Calculated properties

crystal, symmetry, method, remark, "energy of mixing ΔE_mix (reference states: BN and AlN, both in space group P-6m2) [meV/atom]"
Al5BN6, P-62m, rev-vdW-DF2, doubtful: the cell and its end members may not have kept one structure, 131.3